- InN in P6₃mc, No. 186, wurtzite phase, under pure shear stress on the (0001) plane in the [1-100] direction: DFT (r2SCAN) change in volume when sheared to 1.4% strain 0.0 %, change in volume when sheared to 3.5% strain 0.0 %, change in volume when sheared to 7% strain -0.1 %, change in volume when sheared to 10.5% strain -0.4 %, change in volume when sheared to 14% strain -0.7 %, change in volume when sheared to 17.5% strain -1.1 %
- Al₂Pt in Fm-3m, No. 225, CaF2 prototype, uniform dilation under tensile load: DFT (r2SCAN) change in volume at 0.8% average linear strain 2.4 %, change in volume at 2% average linear strain 6.1 %, change in volume at 4% average linear strain 12.5 %, change in volume at 6% average linear strain 19.1 %, change in volume at 8% average linear strain 26.0 %, change in volume at 10% average linear strain 33.1 %
- WS₂ in P6₃/mmc, No. 194, 2H, uniaxial tensile stress along [10-10]: r²SCAN+rVV10 volumetric strain at a tensile strain of 15% 9.0 %, volumetric strain at a tensile strain of 17.5% 10.6 %, volumetric strain at a tensile strain of 20% 12.1 %, volumetric strain at a tensile strain of 22.5% 13.6 %, volumetric strain at a tensile strain of 25% 15.1 %, volumetric strain at a tensile strain of 27.5% 16.7 %
- BeO in P6₃mc, No. 186, wurtzite-type, stretched along [2-1-10] with transverse and shear stresses relaxed to zero: DFT (r2SCAN) volumetric strain at a tensile strain of 1% 0.6 %, volumetric strain at a tensile strain of 2.5% 1.5 %, volumetric strain at a tensile strain of 5% 2.9 %, volumetric strain at a tensile strain of 7.5% 4.2 %, volumetric strain at a tensile strain of 10% 5.6 %, volumetric strain at a tensile strain of 12.5% 6.7 %